According to ωB97X-D3(BJ), gaseous LuCl2 (name: lutetium dichloride) has a harmonic normal-mode frequency no. 1 of 3 counted from the lowest of 55 1/cm, a harmonic normal-mode frequency no. 2 of 3 counted from the lowest of 346 1/cm and a harmonic normal-mode frequency no. 3 of 3 counted from the lowest of 357 1/cm.
According to optB88-vdW//r2SCAN+rVV10, the reaction O-H* + HfCl4 → O-HfCl3* + HCl at a full inhibitor layer of acetylacetone (enol) (bound by Hacac + OH* → C5H7O2* + H2O; 3.1 per nm²) on a-Ta2O5 with a surface OH coverage of 4.7 per nm² (in-plane cell area 1.27 nm²) (remark: not checked against measurements; one patch of a glass that a learned potential made; the slab has a lower form) has an apparent barrier (transition state vs. separated reactants) of -1.11 eV, an activation barrier from the adsorbed state of 0.67 eV, a shift of the transition-state energy by the inhibitor, inhibited less uninhibited surface, each at its best site of 0.22 eV, a reaction energy to the adsorbed products, relative to the separated reactants of -1.80 eV and an overall reaction energy, separated reactants to separated products of -1.38 eV.